Simulation summary

Task: estimate the r²SCAN result for an O atom (bonded to 2 In and 1 Ga at 1.85 to 2.16 Å) in a-InGaZnO4 at a low density of 4.75 g/cm³ (quenched, defect-free, sample ID 4) (remark: such values missed their lab check; a learned potential made the glass).
Answer: oxygen-17 quadrupolar coupling C_Q 4.71 MHz and EFG asymmetry parameter η 0.53